Q: What does r2SCAN+rVV10 give for a surface O atom (bonded to 3 Zn, and to Ga of the adsorbate; 0.1 Å above the adsorbate-free surface's top heavy atom; one of 2 alike) beside the adsorbed product of the step GaMe3 → GaMe2* + Me* on pristine wurtzite ZnO(10-10) (θ = 0.75 nm⁻²) (remark: the product may have lower forms)?
A: The smallest bonded O–Zn distance is 1.96 angstrom, the O-Zn bond length (max) is 2.09 angstrom and the substrate–adsorbate bond distance d(O–Ga) is 1.98 angstrom.